DFT results

ωB97X-D3(BJ) gives the gas-phase TS for protolytic formation of MoO2(PH2)Cl from MoO2Cl2 and PH3 with release of HCl (on the S = 0 spin surface) a H-Cl distance (forming bond) of 1.47 Å and a H-Cl Mayer bond order (forming bond) of 0.57.
ωB97X-D3(BJ) predicts that the gas-phase TS for protolytic formation of RuCl2F2 from RuCl3F and HF with release of HCl (quintet path) has a H-Cl distance (forming bond) of 1.49 Å and a H-Cl Mayer bond order (forming bond) of 0.57.
ωB97X-D3(BJ) predicts that the reactant complex of the gas-phase protolysis WOCl4 + PH3 → WO(PH2)Cl3 + HCl (singlet) has a H-Cl distance (bond that the reaction forms) of 3.31 Å and a H-Cl Mayer bond order (bond that the reaction forms) of 0.00.
ωB97X-D3(BJ) predicts that the entrance-channel complex of the gas-phase VOCl3 + N2H4 → VO(NH2NH)Cl2 + HCl protolysis (calculated as a singlet) has a H-Cl distance (bond that the reaction forms) of 2.52 Å and a H-Cl Mayer bond order (bond that the reaction forms) of 0.04.